compound  space group  theory  formation energy per atom [eV atom⁻¹]
TiW$_{2}$Al$_{2}$  P4/mbm  PBEsol  -0.03
GeSi$_{11}$C$_{2}$  R3m  r²SCAN+rVV10  0.26
HfTi$_{2}$N$_{2}$  Immm  LDA  -2.11
BaPdCuAl  R3m  PET-OMat-S (machine-learned potential)  -0.41